Computed values

- ScAgSiSn [Pmmm]: LAK heat of formation -0.07 eV atom⁻¹
- CsRbNaP [P63mc]: AM05 heat of formation -0.31 eV atom⁻¹
- MgCd2Hg2Te5 [Imm2]: PET-OMAD-S (machine-learned potential) heat of formation -0.37 eV atom⁻¹
- Cd4Hg2SSe5 [P3m1]: PBEsol+D3(BJ) (remark: doubtful: it includes the strain energy of another functional's geometry) heat of formation -0.38 eV atom⁻¹
- CaVB4 [P6/mmm]: WC heat of formation -0.52 eV atom⁻¹
- Ag2SnSb2 [R-3m]: r²SCAN heat of formation 0.18 eV atom⁻¹
- ScTiAu4Al2 [P4/mmm]: r²SCAN+rVV10 heat of formation -0.61 eV atom⁻¹
- Cu3Ag [I4/mmm]: TM heat of formation 0.09 eV atom⁻¹
- Fe3Al2Ge [P-3m1]: LDA (remark: doubtful: it includes the strain energy of another functional's geometry) heat of formation -0.30 eV atom⁻¹
- La2AlSi2 [Immm]: r²SCAN heat of formation -0.69 eV atom⁻¹
- BaCu2GeSe4 [I222]: rev-vdW-DF2 heat of formation -0.68 eV atom⁻¹
- CaCd2ZnTe4 [R3m]: SCAN+rVV10 heat of formation -0.66 eV atom⁻¹
- Mg2PtZn [Fm-3m]: WC heat of formation -0.50 eV atom⁻¹
- TiSHI [R3m]: LDA heat of formation -1.09 eV atom⁻¹
- Si3Ge2Sn [I-4m2]: LDA heat of formation 0.07 eV atom⁻¹
- MgLiN [P4_2/mmc]: RPA@r²SCAN heat of formation -0.61 eV atom⁻¹
- RhCuAl2 [P63mc]: LAK heat of formation -0.54 eV atom⁻¹
- Ru2GaGe [Fm-3m]: GGA-PBEsol heat of formation -0.33 eV atom⁻¹
- CdPbTe2 [R3m]: LDA (remark: doubtful: it includes the strain energy of another functional's geometry) heat of formation -0.18 eV atom⁻¹
- PdAuAgIn [I-4m2]: MS2 (remark: doubtful: it includes the strain energy of another functional's geometry) heat of formation -0.29 eV atom⁻¹
- AlInSe4 [C2/m]: optPBE-vdW heat of formation -0.50 eV atom⁻¹
- Ba4Ra2As3I3 [P-1]: SOGGA heat of formation -1.47 eV atom⁻¹
- ZrIr2 [Cmmm]: LDA heat of formation -0.82 eV atom⁻¹
- Cu2GaAlS4 [I-42m]: MACE-MPA-0 (machine-learned potential) heat of formation -0.69 eV atom⁻¹
- HgZn3Te4 [Cm]: r²SCAN heat of formation -0.45 eV atom⁻¹
- CaHf2Ir2 [I4/mmm]: r²SCAN heat of formation -0.83 eV atom⁻¹
- V6CN2 [P-31m]: GGA-PBEsol heat of formation -0.94 eV atom⁻¹
- Hf2ZrN4 [C2/m]: RPA@r²SCAN heat of formation -1.69 eV atom⁻¹
- CuAu3In8 [Pm-3m]: r²SCAN heat of formation -0.25 eV atom⁻¹
- Sr4MnPdO6 [C2/m]: GGA-PBEsol heat of formation -2.30 eV atom⁻¹
- YZn2GaAl [Imm2]: MS2 (remark: doubtful: it includes the strain energy of another functional's geometry) heat of formation -0.47 eV atom⁻¹
- MgCdHgZnSe4 [Pm]: GGA-PBEsol heat of formation -0.65 eV atom⁻¹